Computed values

Q: What does r2SCAN+rVV10 give for A15 Nb$_3$Si?
A: The ΔE$_f$ is -0.4 eV per atom.

Q: What does HSE06 give for SrBaTe$_2$ (space group P4/mmm)?
A: The calculated VBM–CBM gap is 2.4 eV.